Computed values

At the HSE06 ΔSCF on r2SCAN geometries level, an O atom (neighbours Ga at 1.91 Å (which has 4 O), Ga at 1.95 Å (4 O), Zn at 2.01 Å (4 O), In at 2.29 Å (5 O); 2.62 Å from the defect) at an O vacancy (charge 0; the missing O was bonded to 2 In, 1 Ga and 1 Zn; nearest metals In at 1.4 Å, Ga at 1.6 Å, In at 2.5 Å, Zn at 2.6 Å and Ga at 3.7 Å) in amorphous 1:3:2 indium-gallium-zinc oxide (remark: not checked against measurements; a learned potential made the glass) shows an E_B(O 1s) − ⟨E_B(O 1s, defect-free film)⟩ of 0.94 eV. According to PBEsol ΔSCF on r2SCAN geometries, a vacancy–zirconium defect pair (V_In–Zr_In) in bixbyite indium sesquioxide (Ia-3, No. 206) (charge -2, on the In site with 6 O at 2.18 Å and the In site with 6 O at 2.13 to 2.23 Å, atom: O with 3 In at 2.04 to 2.13 Å, 2.5 Å from the defect) (remark: such values missed their lab check) has a change in oxygen 1s binding energy from its perfect-crystal value of -1.43 eV. According to r2SCAN ΔSCF on HSE06 geometries, an O atom (bonded to 3 Hf at 2.00 to 2.08 Å; 2.4 Å from the defect's centre; 5.1 Å into the amorphous HfO2 from the interface) at an O vacancy (charge 0; 5.5 Å into the amorphous HfO2 from the interface) in a stack of amorphous HfO2/amorphous SiO2 heterostructure (remark: atoms' shifts narrowly missed their lab check; one small model of the interface) has a ΔBE (O 1s, same atom, with defect minus without) of 0.12 eV. At the HSE06 ΔSCF on r2SCAN+rVV10 geometries level, an O atom (in C6H15O3Si; bonded to C and Si) of the adsorbed product of the step O-H* + Si(OEt)4 → O-Si(OEt)3* + EtOH on amorphous InGaZnO4 with 6.9 OH groups/nm² (at a coverage of 0.86/nm²) (remark: not checked against measurements; one small patch, and a learned potential made the glass; the surface is metastable, as it has a lower form; the product may have lower forms) shows a shift in oxygen 1s binding energy from that of oxygen bonded to carbon and silicon in tetraethoxysilane vapour of -0.70 eV. According to HSE06 ΔSCF on r2SCAN geometries, vanadium replacing silicon in low quartz (silicon dioxide) (charge +1, atom: O with 1 Si at 1.68 Å and 1 V at 1.70 Å, 1.7 Å from the defect) (remark: such values missed their lab check) has a change in oxygen 1s binding energy from its perfect-crystal value of 1.10 eV. At the HSE06 ΔSCF on r2SCAN geometries level, an O atom (of a hydroxyl; neighbours Zn at 2.02 Å (which has 4 O), Zn at 2.27 Å (5 O), In at 2.30 Å (6 O); H at 0.972 Å; 0.97 Å from the defect) at interstitial H (charge -1; as a hydroxyl; nearest metals Zn at 2.5 Å, In at 2.5 Å, Zn at 2.6 Å, Zn at 2.6 Å and In at 2.7 Å) in amorphous 1:1:4 indium-gallium-zinc oxide (remark: a learned potential made the glass; it may ionize in a larger cell; metals trap two of the electrons, and in HSE06 such forms are almost never as stable as charge +1; includes a lasting rearrangement of the glass; without the cell's charged background, about 0.2 eV higher per unit of positive charge) shows an E_B(O 1s) − ⟨E_B(O 1s, defect-free film)⟩ of 0.92 eV. According to PBEsol ΔSCF on HSE06 geometries, an O atom (bonded to 1 Si at 1.64 Å and 1 Hf at 1.96 Å with an angle of 128°; 2.0 Å into the amorphous SiO2 from the SiO2/HfO2 interface nearest the channel's upper face) in a stack of HfO2/SiO2 bilayer on (001) silicon (remark: atoms' shifts narrowly missed their lab check; one small model of the interface; a final state kept from drawing electrons into an empty level) has a shift in oxygen 1s binding energy from the average for atoms inside the amorphous SiO2 layer atop the channel of -0.66 eV, an initial-state contribution to the O 1s core-level shift relative to the mean line position inside the amorphous SiO2 on the upper face of the channel of -0.14 eV and a total minus initial-state O 1s core-level shift, both relative to the mean line inside the amorphous SiO2 on the channel's upper face of -0.52 eV. At the HSE06 ΔSCF on r2SCAN geometries level, an O atom (neighbours Ga at 1.83 Å (which has 4 O), In at 2.07 Å (5 O), In at 2.19 Å (6 O)) in amorphous In-Ga-Zn oxide (In:Ga:Zn = 5:1:6) (defect-free, quenched sample 2) (remark: not checked against measurements; a learned potential made the glass) shows an E_B(O 1s) − ⟨E_B(O 1s, defect-free film)⟩ of -0.06 eV. According to r2SCAN ΔSCF, P on Hf's site in monoclinic HfO2 (P21/c) (charge +1, atom: O with 1 P at 1.54 Å and 2 Hf at 2.59 to 2.71 Å, 1.5 Å from the defect) (remark: such values missed their lab check) has a ΔE_B(O 1s) relative to the same site in the perfect lattice of 1.31 eV, an O 1s core-level binding energy shift relative to the average over O sites in the perfect crystal of 1.55 eV, an O 1s BE shift due to initial-state effects, relative to the same lattice site in the pristine bulk of 0.84 eV and a screening contribution to the O 1s binding-energy shift with respect to the corresponding site in the pristine crystal of 0.47 eV. At the HSE06 ΔSCF on r2SCAN geometries level, an oxygen–oxygen defect pair (O_i–O_N) in beta-trisilicon tetranitride (P6_3/m, No. 176) (charge -3, on the N site with 3 Si at 1.73 to 1.74 Å, atom: O with 3 Si at 1.72 to 1.82 Å and 1 N at 2.18 Å, part of the defect) (remark: such values missed their lab check) shows an O 1s core-level binding energy shift relative to substitutional O on the N site in charge state +1 of -4.85 eV. At the r2SCAN ΔSCF level, an added O atom (bonded to 1 Ti at 1.76 Å and 1 Zr at 2.00 Å with an angle of 135°; 1.8 Å into the monoclinic ZrO2(010) from the electrode's outer plane) at interstitial O (1.8 Å into the monoclinic ZrO2(010) from the electrode's outer plane) in a stack of monoclinic ZrO2(010) between TiN(001) electrodes with 5.5 more O per nm² (remark: atoms' shifts narrowly missed their lab check; one small model of the interface; includes a wider rearrangement of the stack; the shift's zero is unsure by a few tenths of an eV) shows an O 1s core-level shift relative to the mean binding energy 3 to 5.5 Å from the metal in defect-free monoclinic ZrO2(010) of -1.17 eV. According to HSE06 ΔSCF on r2SCAN geometries, F on O's site next to F on O's site in α-Al2O3 (R-3c) (charge 0, atom: O with 4 Al at 1.79 to 2.06 Å, 3.1 Å from the defect) (remark: such values missed their lab check) has a change in oxygen 1s binding energy from its perfect-crystal value of -1.07 eV. At the RPBE ΔSCF on r2SCAN+rVV10 geometries level, an O atom (in C5MoO5; bonded to C; one of 3 alike) of reacted Mo(CO)6 (split into C5MoO5 (on W) and CO (on W)) on clean W(110) (at a coverage of 0.88/nm²) (remark: not checked against measurements; other products may be lower) shows a core-level shift (CLS) of O 1s, after addition of the surface's pre-adsorption work function, with respect to O bound to C in the free hexacarbonylmolybdenum(0) molecule of -2.65 eV. At the HSE06 ΔSCF level, an O atom (bonded to 2 Si at 1.62 to 1.64 Å with an angle of 145°; 3.4 Å from the defect's centre; 1.4 Å into the amorphous SiO2 from the interface) at a Si dangling bond (backed by three Si, a model of the Pb1 centre) (charge 0; spin moment 1 μB; 1.1 Å into the Si from the interface) in a stack of model 2 of the SiO2/Si(001) interface (remark: atoms' shifts narrowly missed their lab check; one small model of the interface; the mean of any spin-split line) shows a ΔBE (O 1s, same atom, with defect minus without) of -0.04 eV. According to PBEsol ΔSCF on r2SCAN geometries, aluminum replacing lanthanum (Al_La) in hexagonal lanthanum(III) oxide (P-3m1, No. 164) (charge 0, atom: O with 5 La at 2.40 to 2.84 Å, 3.6 Å from the defect) (remark: such values missed their lab check) has a ΔE_B(O 1s) relative to the same site in the perfect lattice of -0.25 eV and an O 1s core-level binding energy shift relative to the average over O sites in the perfect crystal of -0.50 eV. According to PBEsol ΔSCF on HSE06 geometries, an O atom (bonded to 3 Hf at 1.99 to 2.14 Å; 5.3 Å into the amorphous HfO2 from the interface) in a stack of amorphous HfO2/amorphous In2O3 heterostructure (remark: atoms' shifts narrowly missed their lab check; one small model of the interface; includes this model's interface dipole) has an O 1s BE shift (reference: mean peak position inside the amorphous In2O3 film) of 0.48 eV, an initial-state shift ΔE_B of the O 1s level relative to its mean in the interior of the amorphous In2O3 of -0.03 eV and a final-state screening component of the O 1s XPS shift from the mean line in the bulk-like region of the amorphous In2O3 of 0.51 eV. At the r2SCAN ΔSCF on r2SCAN+rVV10 geometries level, an O atom (in O2S; bonded to S, and to Si of the surface) of reacted SO2 (inserted into a surface Si-Si bond) on silicon (100) surface in the 2×1 reconstruction with one hydrogen atom bonded to each dimer atom (at a coverage of 0.85/nm²) (remark: not checked against measurements; other products may be lower) shows a ΔE_B(O 1s) relative to S-bonded O in SO2 gas of -3.54 eV, an O 1s XPS shift due to initial-state effects, relative to S-bound O in SO2 vapor of -0.77 eV and an electronic relaxation part of the oxygen 1s XPS shift, referenced to O attached to S in SO2 vapour of -2.77 eV. At the PBEsol ΔSCF on r2SCAN geometries level, a sulfur–silver defect pair (S_O–Ag_Zn) in wurtzite zinc(II) oxide (P6_3mc, No. 186) (charge +3, atom: O with 1 S at 1.62 Å and 1 Zn at 2.14 Å, 1.6 Å from the defect) (remark: such values missed their lab check; less sure, as charge may have moved towards the hole) shows a change in oxygen 1s binding energy from its perfect-crystal value of 2.79 eV. According to LAK ΔSCF on r2SCAN geometries, an O atom (neighbours Ga at 1.80 Å (which has 4 O), Ga at 1.83 Å (4 O), In at 2.22 Å (4 O); 3.0 Å from the defect) at an O vacancy (charge 0; the missing O was bonded to 1 In and 3 Ga; nearest metals In at 1.8 Å, Ga at 1.9 Å, Ga at 2.3 Å, Ga at 2.3 Å and Ga at 3.2 Å) in amorphous In-Ga oxide (In:Ga = 1:2) (remark: not checked against measurements; a learned potential made the glass) has an E_B(O 1s) − ⟨E_B(O 1s, defect-free film)⟩ of -0.01 eV. According to r2SCAN ΔSCF, an O atom (of a hydroxyl; neighbours In at 2.08 Å (which has 5 O), In at 2.19 Å (6 O); H at 0.970 Å; 0.97 Å from the defect) at interstitial H (charge +1; as a hydroxyl; nearest metals In at 2.6 Å, In at 2.6 Å, Ga at 2.8 Å, In at 2.8 Å and In at 3.2 Å) in amorphous InGaO_x (In/Ga = 3/1) (remark: a learned potential made the glass; includes a lasting rearrangement of the glass; without the cell's charged background, about 0.2 eV higher per unit of positive charge) has an E_B(O 1s) − ⟨E_B(O 1s, defect-free film)⟩ of 1.62 eV. At the HSE06 ΔSCF level, an O atom (bonded to 2 Si at 1.62 to 1.69 Å with an angle of 126°; 3.2 Å from the defect's centre; 0.9 Å into the amorphous SiO2 from the interface) at a Si dangling bond (backed by two Si and one Ge) (charge -1; 0.6 Å into the Si0.75Ge0.25 from the interface) in a stack of film of SiO2 on (110) Si0.75Ge0.25 fully strained to Si (remark: atoms' shifts narrowly missed their lab check; one small model of the interface) shows a ΔBE (O 1s, same atom, with defect minus without) of -0.60 eV. At the LAK ΔSCF on r2SCAN geometries level, an O atom (of a hydroxyl; neighbours Zn at 2.16 Å (which has 4 O), In at 2.31 Å (6 O), In at 2.34 Å (6 O); H at 0.980 Å; 0.98 Å from the defect) at interstitial H (charge -1; as a hydroxyl; nearest metals Zn at 2.5 Å, In at 2.6 Å, In at 2.6 Å, In at 3.0 Å and In at 3.3 Å) in amorphous 10:1:1 indium-gallium-zinc oxide (remark: a learned potential made the glass; it may ionize in a larger cell; metals trap two of the electrons, and in HSE06 such forms are almost never as stable as charge +1; without the cell's charged background, about 0.2 eV higher per unit of positive charge) shows an E_B(O 1s) − ⟨E_B(O 1s, defect-free film)⟩ of 1.48 eV. At the LAK ΔSCF on r2SCAN geometries level, an O atom (bonded to 2 Ti at 1.80 to 2.65 Å and 1 Hf at 1.96 Å; bonded to the added Ti; 1.8 Å into the monoclinic HfO2(010) from the electrode's outer plane) at Ti on Hf's site (3.2 Å into the monoclinic HfO2(010) from the electrode's outer plane) in a stack of TiN(001)/monoclinic HfO2(010)/TiN(001) capacitor with excess oxygen (3.7 atoms/nm²) (remark: atoms' shifts narrowly missed their lab check; one small model of the interface; the shift's zero is unsure by a few tenths of an eV) shows an O 1s core-level shift relative to the mean binding energy 3 to 5.5 Å from the metal in defect-free monoclinic HfO2(010) of -1.05 eV. At the r2SCAN ΔSCF level, an O atom (neighbours Zn at 1.94 Å (which has 4 O), In at 2.10 Å (6 O), In at 2.13 Å (6 O), In at 2.32 Å (6 O)) in amorphous In-Ga-Zn oxide (In:Ga:Zn = 2:1:3) (defect-free, quenched sample 1) (remark: not checked against measurements; a learned potential made the glass) shows an E_B(O 1s) − ⟨E_B(O 1s, defect-free film)⟩ of -0.30 eV.